aqueous [Sb(HO2)2(OH)4]⁻ (octahedral, singlet, ligand bound by 2 O, protonated at O ×2; ligand, in any protonation state: peroxide) was studied in B3LYP-D4/C-PCM with no outer waters, where its d_min(Sb–O_ligand) equals 2.086 Å, its longest bond length from Sb to the ligand's O equals 2.093 Å, its shortest Sb–OH bond length equals 1.998 Å and its largest Sb–O(hydroxido) bond distance equals 2.013 Å. [Sb(HO2)3(OH)3]− in water (octahedral, singlet, ligand bound by 3 O, protonated at O ×3; ligand, in any protonation state: peroxide) was studied in B3LYP-D4/C-PCM with no outer waters, where its d_min(Sb–O_ligand) equals 2.058 Å, its longest bond length from Sb to the ligand's O equals 2.078 Å, its shortest Sb–OH bond length equals 1.994 Å and its largest Sb–O(hydroxido) bond distance equals 2.040 Å.